RPBE ΔSCF on r²SCAN+rVV10 geometries predicts that a C atom (bonded to 3 H and Si; one of 6 alike) of intact adsorbed SiMe3(NHSiMe3) on pristine RuAl (110) facet (adsorption density 1.00 nm⁻²) (remark: not checked against measurements; at best metastable, as a reacted form is lower; the hole is probably overscreened in this small cell; a charge-transfer final state, so the main line may lie higher) has a core-level C 1s binding-energy shift (relative to C bonded to 3 H and Si in gaseous SiMe3(NHSiMe3), after adding the adsorbate-free surface's work function) of -0.05 eV.

B3LYP-D4/C-PCM predicts that the aqueous cleavage of the Ti-O bond of Ti(OH)3-OSi(OH)3 (a cluster model of a silicate of Ti) by OH⁻ (3 further explicit waters, etchant at 1 mol/L, hydrolysis) (remark: this method missed its lab check; the vibrations don't confirm a saddle; the metal has fewer neighbors than in many solids, so may react far more easily than its film; the metal may hold too few waters; ωB97M-V's barriers on metals are below measured ones; forms with a further bridge, which can be much lower, were left out) has a Gibbs energy rise at 25 °C (between the two points that set ωB97M-V's barrier) of 38.6 kJ/mol.

r²SCAN+rVV10 gives polar orthorhombic (Pca21) Hf0.5Zr0.5O2 with Ba on 3.12% of the cation sites and W on 3.12% of the cation sites (stress-free, one quasi-random Hf15Zr15BaWO64 cell) an effective coordination number of Ba of 6.9, a mean bond length of Ba of 2.488 Å, an effective coordination number of Hf of 6.6, a mean bond length of Hf of 2.132 Å, an effective coordination number of Zr of 6.6 and a mean bond length of Zr of 2.142 Å.

B2GP-PLYP-D3(BJ)//ωB97X-D3(BJ) predicts that the gas-phase dissociative ionization e⁻ + BMe3(OMe2) → BMe3 + Me2O⁺ + 2 e⁻ (remark: not checked against measurements) has a thermochemical threshold energy at 0 K of 9.98 eV.

ωB97M-V/SMD//B3LYP-D4 with 12 explicit outer waters predicts that the stepwise complex formation equilibrium [CuI(H2O)3] + I⁻ ⇌ [CuI2(H2O)2]⁻ + H2O in aqueous medium (remark: this method missed its lab check; the method's mean absolute error on like measurements is 2.5 log units) has a log10 of the binding constant at 25 °C of 1.9 and a standard Gibbs energy of reaction at 25 °C of -11.1 kJ/mol.

PBEsol ΔSCF on HSE06 geometries gives a Si atom (bonded to 1 H at 1.57 Å, 2 O at 1.61 to 1.67 Å and 1 Zr at 2.83 Å; bonded to the added H; 0.2 Å into the amorphous SiO2 from the interface) at an O vacancy with added H (charge -1; 0.3 Å into the amorphous SiO2 from the interface) in a stack of o-Hf0.5Zr0.5O2(100)/a-SiO2 heterostructure (remark: atoms' shifts narrowly missed their lab check; one small model of the interface; the alloy is an ordered stand-in; atoms move off their sites; the frozen core made Si's shifts 12% too large in test molecules) a core-level Si 2p binding-energy shift (relative to the mean line inside the amorphous SiO2 without the defect) of -2.23 eV, an initial-state part of the Si 2p shift (relative to the mean line inside the amorphous SiO2 without the defect) of -1.06 eV and a final-state (screening) part of the Si 2p shift (relative to the mean line inside the amorphous SiO2 without the defect) of -1.17 eV.

transition-state theory on HSE06-D3(BJ)//r²SCAN+rVV10 with a ωB97M-V cluster correction predicts that the reaction O-WF5* + AlMe3 → O-WMeF4* + AlMe2F (ligand swap with a co-reactant; following O-H* + WF6 → O-WF5* + HF; the grafted W is bonded to one O of the surface) on SiO2(101) surface (α-cristobalite) bearing 4.9 OH/nm² as single silanols (surface cell area 1.63 nm²) (remark: not checked against measurements; a higher saddle may lie on the way; a lower path may exist) has a log10 of the rate of crossing the barrier in s⁻¹ (from the gas at 1 Torr, per free site, 200 °C) of -1.8, a log10 of the rate of crossing the barrier in s⁻¹ (from the gas at 1 Torr, per free site, 300 °C) of -1.7, a log10 of the rate of crossing the barrier in s⁻¹ (from the gas at 1 Torr, per free site, 400 °C) of -1.6, a log10 of the rate constant of crossing the barrier in s⁻¹ (from the adsorbed state, 100 °C) of -2.4, a log10 of the rate constant of crossing the barrier in s⁻¹ (from the adsorbed state, 200 °C) of 0.6 and a log10 of the rate constant of crossing the barrier in s⁻¹ (from the adsorbed state, 300 °C) of 2.5.

r²SCAN on HSE06 geometries predicts that the point defect Rh_Si in 4H-carborundum (P63mc) (4H phase, S = 3/2 center at the Si h site, net charge -2 e, local symmetry close to C_3v) has a net spin on all the C atoms of 1.15 electrons, a net spin on all the Rh atoms of 1.35 electrons and a net spin on all the Si atoms of 0.50 electrons.

r²SCAN ΔSCF on HSE06 geometries gives an O atom (bonded to 1 H at 1.02 Å, 1 Si at 1.75 Å and 1 Al at 1.85 Å; bonded to the added H; 0.5 Å into the amorphous SiO2 from the interface) at interstitial H (charge +1; 0.1 Å into the amorphous Al2O3 from the interface) in a stack of bilayer of a-Al2O3 on top of a-SiO2 (remark: atoms' shifts narrowly missed their lab check; one small model of the interface; includes a wider rearrangement of the stack; includes this model's interface dipole) a core-level O 1s binding-energy shift (relative to the mean line inside the amorphous Al2O3 without the defect) of 2.58 eV.

r²SCAN+rVV10//rev-vdW-DF2 gives the step Mo(PF3)6* → Mo(PF3)5* + PF3* on the tetragonal polymorph of MoSi2, (110) facet, Mo/Si-terminated (remark: the same calculation in rev-vdW-DF2 missed its lab check; only an estimate, as no saddle converged) an activation barrier from the adsorbed reactant of 1.41 eV and an energy of the transition state relative to the gas-phase reactant of 0.64 eV.

ωB97X-D3(BJ) predicts that the gas-phase protolysis SiH(N(CH3)2)3 + HBr → SiHBr(N(CH3)2)2 + HN(CH3)2 has a Si-Br distance (new bond in the first product) of 2.24 Å, a Si-Br Mayer bond order (new bond in the first product) of 1.07, a Hirshfeld charge on the Si in the first product of 0.38 e, a H-N distance (new bond in the second product) of 1.01 Å and a H-N Mayer bond order (new bond in the second product) of 0.98.

PBEsol gives the band of the rock of CH3 bonded to Al (the lower in wavenumber of 2 such; 2 modes per cell) at the reacting site after the step Si-H* + AlMe3 → Si-AlMe2* + CH4 on 2×1-reconstructed (100) face of silicon with one hydrogen atom chemisorbed on every dimer atom (1.2 nm² supercell) (remark: the product may have lower forms) a harmonic wavenumber (intensity-weighted mean) of 627 cm-1.

transition-state theory with Eckart tunneling on ωB97M-V//ωB97X-D3(BJ) gives the gas-phase silylation Cu(iPr-amd) + SiHCl3 → Cu(SiCl3) + HiPr-amd (HiPr-amd: N,N'-diisopropylacetamidine, iPr-amd: N,N'-diisopropylacetamidinate) (remark: not checked against measurements; overstated, as the saddle lies below the reactants; the pair may be trapped as a complex) a log10 of the rate constant in cm³ molecule⁻¹ s⁻¹ (100 °C, high-pressure limit) of -11.7, a log10 of the rate constant in cm³ molecule⁻¹ s⁻¹ (200 °C, high-pressure limit) of -12.6, a log10 of the rate constant in cm³ molecule⁻¹ s⁻¹ (300 °C, high-pressure limit) of -13.1 and a log10 of the rate constant in cm³ molecule⁻¹ s⁻¹ (400 °C, high-pressure limit) of -13.4.

PBE0-D3(BJ)//ωB97X-D3(BJ) gives the gas-phase oxidative-addition pathway from RuCl2(CO)2 + HI to RuHCl2I(CO)2 (remark: the same calculation in ωB97M-V missed its lab check on transition metals' reaction enthalpies) a reaction enthalpy at 298 K of 20.1 kJ/mol.

r²SCAN+rVV10 predicts that the reaction O(surface) + 2 HCl(g) → 2 Cl(surface) + H2O(g) on rearranged form of bare monoclinic ZrO2(001), after replacing 5.6 O per nm² by 2 Cl each (1.07 nm² cell) (remark: not checked against measurements; a rebuilt layer, which a real surface needn't reach) has a mean reaction energy (from zero up to this coverage) of -1.43 eV and a mean reaction energy (from 2.8 per nm² up to this coverage) of -0.88 eV.

LAK ΔSCF on r²SCAN geometries predicts that an O atom (neighbours In at 2.04 Å (which has 4 O), In at 2.11 Å (5 O), In at 2.30 Å (5 O), In at 2.35 Å (6 O); 2.62 Å from the defect) at an O vacancy holding one H (charge +1; as H on metal; the missing O was bonded to 3 In and 1 Zn; nearest metals In at 1.9 Å, In at 2.3 Å, In at 2.3 Å, Zn at 2.7 Å and In at 3.3 Å) in amorphous InZnO_x (In/Zn = 2/1) (remark: not checked against measurements; a learned potential made the glass; without the cell's charged background, about 0.2 eV higher per unit of positive charge) has a core-level O 1s binding-energy shift (relative to its element's mean in the defect-free film) of 0.13 eV.

DD-r²SCAN gives F_i-F_i in indium gallium zinc oxide (InGaZnO4) (P2/m) (cation-ordered structure, total magnetic moment 1 μB for q = -1 and 0 μB for q = -2, metastable configuration at q = -2) (remark: one charge is never the lowest (negative U); such values missed their lab check) a relaxation energy (charge -1, from the geometry of charge -2) of 1.23 eV, a Huang Rhys factor (charge -1, from the geometry of charge -2) of 36, an effective phonon energy (charge -1, along the -1/-2 configuration coordinate) of 30 meV, a relaxation energy (charge -2, from the geometry of charge -1) of 1.37 eV, a Huang Rhys factor (charge -2, from the geometry of charge -1) of 37 and an effective phonon energy (charge -2, along the -1/-2 configuration coordinate) of 34 meV.

r²SCAN+rVV10//rev-vdW-DF2 gives *HCHO → *HCO + *H on Mo(110) predosed with iodine to 6.2 atoms nm⁻² (1.12 nm² surface supercell) (remark: not checked against measurements) a reaction energy (each species adsorbed separately) of -0.72 eV.

r²SCAN+rVV10 with HSE06 band edges gives the point defect Cu_Al in GaAlSb2 (P-4m2) (chemically ordered alloy) (remark: spin-orbit coupling matters here, and is left out; less sure for a partly filled d or f shell; a charge may not be stable; this method missed its lab check) a transition level above valence band (-1/-2) of 0.40 eV and a transition level below conduction band (-1/-2) of 0.69 eV.

LAK on r²SCAN geometries predicts that BP:Ge (F-43m, N_Ge = 6.7×10²⁰ cm⁻³, 1.56% of P sites) (neutral dopants on a regular lattice, r2SCAN cell of the dopant-free crystal, SOC off) (remark: not checked against measurements) has a dopant scattering potential for holes (rms matrix element times cell volume, between states 0.60 Å⁻¹ apart and 0.33 eV from the band edge) of 36 eV Å³.

r²SCAN gives polar orthorhombic (Pca21) Hf0.5Zr0.5O2 with Y on 6.25% of the cation sites and W on 3.12% of the cation sites (stress-free, one quasi-random Zr15Hf14Y2WO64 cell, single domain, axis 1 the long one and 3 along the polarization as counted from fluorite) (remark: not checked against measurements) an elastic constant C44 of 88 GPa, an elastic constant C55 of 81 GPa and an elastic constant C66 of 120 GPa.

HSE06 on r²SCAN geometries predicts that an O atom (bonded to 3 In; 3.17 Å from the defect) at an O vacancy holding one H (charge +1; as H on metal; the missing O was bonded to 3 In and 1 Ga; nearest metals In at 2.1 Å, In at 2.3 Å, In at 2.3 Å, Ga at 2.4 Å and Ga at 3.7 Å) in amorphous phase of In-Ga-Zn-O with 3:2:1 cation stoichiometry (remark: such values missed their lab check; a learned potential made the glass) has a quadrupole coupling C_Q of ¹⁷O of 4.85 MHz.

r²SCAN on HSE06 geometries predicts that V_O-Zr_Hf in polar orthorhombic hafnium dioxide (Pca21) (charge -1, spin 1/2, on the O site with 4 Hf at a mean 2.18 Å, about C1 symmetry, nucleus: Hf with 6 O at 2.08 to 2.20 Å, 3.33 Å from the atom with the most spin) (remark: hardly checked against measurements for such a metal; the electron may be partly the host's own; the orbital term is left out, and may be large; the isotropic part lacks core polarization) has an isotropic ¹⁷⁷Hf hyperfine coupling a of -26.3 MHz and an axial ¹⁷⁷Hf hyperfine coupling b (A∥ = a + 2b) of 3.35 MHz.

PW6B95-D3(BJ)//ωB97X-D3(BJ) gives the gas-phase oxidative addition IrCp + CH4 → IrH(CH3)Cp (remark: the same calculation in ωB97M-V missed its lab check on activation energies; DFT didn't confirm the whole path; strong spin-orbit coupling is left out) a transition-state enthalpy at 298 K (relative to the separated reactants, singlet path, step 2 of 2) of -43.5 kJ/mol.

r²SCAN predicts that B impurity at a Σ19 [1-10](331) symmetric tilt GB in fcc Cu (Γ = 1/1.11 atoms/nm²) (remark: not checked against measurements) has a free-surface segregation energy from an interstitial site in bulk Cu (negative if bound) (solute at its most stable site on either fracture surface) of -0.71 eV.

r²SCAN+rVV10 gives zinc blende Al0.75Sc0.25N with compensating vacancies on 2.08% of the cation sites and compensating vacancies on 2.08% of the N sites (stress-free, one quasi-random Al35Sc12N47 cell) a mean Bader charge of Al of 2.48 e, a mean Bader charge of Sc of 1.87 e and a mean Bader charge of N of -2.32 e.

RPBE//r²SCAN+rVV10 predicts that the etch step (*Ge)2(*SiH)Ge• + Cl2(g) → (*Ge)2(*SiH)GeCl + Cl(g) (the dangling bond taking Cl from Cl2) on (100)-oriented Si0.5Ge0.5 with a 2×1 surface whose dimer atoms each carry one H (1.22 nm² supercell) (remark: not checked against measurements; one random arrangement of the alloy; other bonds change too) has a desorption energy of the gaseous product of 1.32 eV.

HSE06 predicts that the point defect Ti_i in α-germanium (at the measured lattice, charge +2, spin 1, about C3v symmetry, nucleus: Ge with 4 Ge at 2.44 to 2.45 Å, 6.19 Å from the atom with the most spin, mean of 6 alike) has a net spin on the atom (in its Voronoi cell) of 0.003 electrons, a net s spin on the atom (in its PAW sphere) of 0.001 electrons and a net p spin on the atom (in its PAW sphere) of 0.001 electrons.

ωB97M-V//ωB97X-D3(BJ) predicts that the gas-phase reaction CoCp(CO)2 + SiF(OSiH3)3 → CoF(CO)2 + Si(OSiH3)3(cyclo[CHCHCHCHCH]) (second reactant: a molecular model of a fluoride; surface modeled: silica) (remark: not checked against measurements; another of the model's groups binds in the highest saddle, which may lie too low) has a transition-state enthalpy at 298 K (relative to the separated reactants, triplet path, step 1 of 2) of 134.4 kJ/mol.

RPBE ΔSCF on r²SCAN+rVV10 geometries gives an O atom (bonded to 3 Al of the surface; one of 2 alike) of the adsorbed product of the step O2 → O* + O* (O2 dissociates at its O-O bond) on bare Al(111) (coverage 0.91 per nm²) (remark: not checked against measurements; the product may have lower forms) a core-level O 1s binding-energy shift (relative to O bonded to 2 H in gaseous H2O, after adding the adsorbate-free surface's work function) of -5.02 eV.

binary-encounter-Bethe (BEB) theory on G0W0 levels//ωB97X-D3(BJ) gives gaseous Sc(MeCp)2 (name: bis(methylcyclopentadienyl)scandium) (remark: not checked against measurements) a total electron-impact ionization cross section at 8 eV of 0.735 Å², a total electron-impact ionization cross section at 10 eV of 2.40 Å², a total electron-impact ionization cross section at 12 eV of 4.24 Å², a total electron-impact ionization cross section at 15 eV of 8.23 Å², a total electron-impact ionization cross section at 20 eV of 15.7 Å² and a total electron-impact ionization cross section at 30 eV of 26.2 Å².

rev-vdW-DF2 predicts that cyclo[CCH2CH2CHCHCH2CH2CH] adsorbed on Ir(211) precovered with 3.7 O per nm² (1.09 nm² cell) (remark: this method missed its lab check on clean surfaces) has a formation energy (against CH4(g) and H2(g)) of 6.36 eV and a change in adsorption energy from the clean surface (positive if weaker) of 1.09 eV.